Computed values

Within DFT-r2SCAN, TiIr2Al in Fm-3m (on the lattice of TiCo2Al) is found to have a lowest zone-center optical phonon frequency (negative if imaginary) of 136.8 cm⁻¹.